Computed values

- HfF4(100), reaction Hf* + 4 F* + 4 NH3(g) → Hf vacancy + Hf(NH2)4(g) + 4 HF(g) at a top Hf atom (originally bonded to 6 F), 1.52 nm² surface cell: rev-vdW-DF2//r2SCAN+rVV10 (remark: r2SCAN+rVV10 missed its lab check on which materials etch) ΔE_rxn per atom removed (overall reaction) 7.56 eV